DFT results

| Crystal | Space group | Functional | Result |
|---|---|---|---|
| Pb2SeTe | R-3m | DFT-r2SCAN | lowest optical phonon at the zone centre (negative if imaginary) 20.53 cm⁻¹ |
| Au2ZnSiS4 | Pmn21 | DFT-HSE06 | calculated smallest direct gap 2.610 eV |